BLYP predicts that Ga at the Ni position in tetragonal HfNi2Si2 (space group I4/mmm) (1 in 10) has a mean density of states in a window of roughly ±0.4 eV centred on E_F of 0.434 states/eV per atom.
PBEsol gives the (100) tetragonal Ir8Pt surface (space group I4/mmm) (16.3 Å film) a mean density of states in a window of roughly ±0.2 eV centred on E_F of 1.177 states/eV per atom.
BLYP gives In substituting for Mo in Mo3S4 (space group R-3) (1 in 12) (remark: doubtful: it includes the strain energy of another functional's geometry) a ΔE_sub of 2.16 eV.
LDA gives Bi at the Sn position (site 1 of 2) in rhombohedral Br6LiNaSn2 (space group R3) (1 in 6) a net spin magnetic moment per cell of 1 μ_B and a maximum local spin moment of 0.406 μ_B.
PET-OMat-S (machine-learned potential) predicts that the (010) monoclinic Bi2Cl2MgMnS4 surface (space group C2/m) (5.7 Å film) (remark: not the ground state) has a surface energy per unit area of 0.53 J/m².
PBEsol gives trigonal Al2C4Ta5Ti (space group P-3m1) a mean density of states in a window of roughly ±0.4 eV centred on E_F of 0.248 states/eV per atom, a Hill-averaged shear modulus G_H of 155.5 GPa, a Hill-averaged Young's modulus of 379.4 GPa, a C11 of 429.4 GPa, a C12 of 121.0 GPa and a C13 of 139.2 GPa.
PBEsol gives Ti3Co5Al2 (space group P4/mmm) a volume of 12.2 A^3/atom.
PET-OMat-S (machine-learned potential) gives hexagonal AgInY (space group P-62m) a formation energy of -0.45 eV atom⁻¹.